Calculated properties

We ran PBEsol+DMFT at 600 K on Ti6V6N11 (C2/m) (double counting: following, bands: pbesol, kelvin: 600) and found that its smaller of the magnetic-ion shares of the valence and conduction band edge states in DMFT, taken as 0 when no gap exists or a wide band sets it is 0.00 %.

When AlCaC2 (P-1) is calculated with r²SCAN+rVV10, the mass density is 2.88 g/cm^3, the decomposition energy ΔE_d (compound minus competing phases) is 155 meV per atom, the energy of cohesion is 5.51 eV/atom and the DOS at E_F is 0.04 per eV per atom.

When LiAl(CO3)2·10H2O (P-1) is calculated with r²SCAN+rVV10, the bulk modulus is 25 GPa.

We ran r²SCAN+rVV10 on Ti2Se5 (P-3m1) and found that its mass density is 5.20 g/cm^3, its decomposition energy ΔE_d (compound minus competing phases) is 33 meV per atom, its energy of cohesion is 4.42 eV/atom and its DOS at E_F is 0.20 per eV per atom.

We ran r²SCAN on Nb3C (C2/m) and found that its cell volume per atom is 15 A^3/atom.

We ran derived from the RPA on formation and cohesion (on r²SCAN's orbitals) on InSb (P-3m1) and found that its RPA-calculated compound formation energy ΔE_f per In is -0.22 eV.

When CuLaSrN2 (P-3m1) is calculated with r²SCAN, the cell volume per atom is 21 A^3/atom.

We ran r²SCAN on Hf2CoLaN4 (Immm) and found that its mass density is 10.42 g/cm^3, its decomposition energy ΔE_d (compound minus competing phases) is -22 meV per atom, its energy of cohesion is 6.64 eV/atom and its DOS at E_F is 0.02 per eV per atom.

We ran r²SCAN on Ru4B (Cm) and found that its cell volume per atom is 12 A^3/atom.

We ran r²SCAN on AuAgSe2 (P42/mmc) and found that its mass density is 7.58 g/cm^3, its decomposition energy ΔE_d (compound minus competing phases) is 79 meV per atom, its energy of cohesion is 2.89 eV/atom and its DOS at E_F is 0.36 per eV per atom.

When ordered Sr0.6Ca0.4O (P21/m) is calculated with r²SCAN, the mass density is 4.45 g/cm^3, the decomposition energy ΔE_d (compound minus competing phases) is 27 meV per atom and the energy of cohesion is 5.42 eV/atom.

We ran r²SCAN on GaSi3N5 (P-6) and found that its cell volume per atom is 11 A^3/atom.

We ran r²SCAN+rVV10 on GeSe3 (C2/m) and found that its net magnetic moment μ is 0.0 μB per atom.

We ran r²SCAN on Ni8Sr3B8 (C2/m) and found that its modulus of elasticity in shear is 49 GPa and its modulus of elasticity is 129 GPa.

We ran r²SCAN on the (01-12) surface of Ca2Fe6O11 (R-3m) (remark: may be polar) and found that its E_surf is 1.0 J m-2.

We ran r²SCAN on the (310) surface of ErCrCoSi2 (Cmme) and found that its work function Φ is 4.0 eV.

We ran vdW-DF3-opt2 on MoLiO3 (R3c) and found that its ΔE_f is -2.2 eV/atom.

When the (10-12) surface plane of CrBa3S5 (P63/mcm) is calculated with r²SCAN (remark: perhaps lowered by a distortion), the E_surf is 0.5 J m-2.

We ran r²SCAN+rVV10 on RuCrO5 (Immm) and found that its highest magnetic moment on any atom is 1.19 Bohr magnetons, its volume magnetization μ_0M is 0.00 T, its spin polarization ratio at the Fermi energy (absolute value) is 0.00 % and its E(lowest non-FM order) − E(FM) is -38 meV per magnetic atom.

When Ge2Se5 (P41212) is calculated with r²SCAN+rVV10, the cell volume per atom is 30 A^3/atom.

When Ni15S32 (R-3) is calculated with r²SCAN, the net magnetic moment μ is 0.0 μB per atom.

We ran r²SCAN+U on Mn7Li5O16 (R3) and found that its ΔE_f is -2.1 eV/atom.

We ran r²SCAN+rVV10 on IrPt2CoTe6 (P-3m1) and found that its ΔE_f is -0.3 eV/atom.

When BiLaO2 (Cmcm) is calculated with r²SCAN+rVV10, the ΔE_f is -2.5 eV/atom.

We ran r²SCAN+rVV10 on InAlSe3 (P61) and found that its calculated VBM–CBM gap is 2.1 eV.

We ran r²SCAN on CoMnGe (P63mc) and found that its mass density is 8.05 g/cm^3, its energy of cohesion is 4.12 eV/atom and its DOS at E_F is 0.352 per eV per atom.

When BN (F-43m) is calculated with GGA-PBEsol, the bulk modulus is 386 GPa. In the lab, BN (F-43m) shows a bulk modulus of 369 GPa (cubic).

We ran evGW0 from r²SCAN on Hf2ON2 (Immm) and found that its smallest direct gap from eigenvalue self-consistent GW0 is 2.20 eV.

When Rh2ZnSiS6 (Imm2) is calculated with r²SCAN+rVV10, the mass density is 4.64 g/cm^3, the decomposition energy ΔE_d (compound minus competing phases) is -5 meV per atom and the energy of cohesion is 4.41 eV/atom.

When TcHfO4 (P2/c) is calculated with r²SCAN, the mass density is 8.08 g/cm^3, the decomposition energy ΔE_d (compound minus competing phases) is 69 meV per atom and the energy of cohesion is 6.66 eV/atom.

When Zr2SrAs3 (P-3m1) is calculated with SCAN, the ΔE_f is -1.3 eV/atom.

We ran r²SCAN on GaFe2Cs3O6 (P21) and found that its bulk modulus is 57 GPa.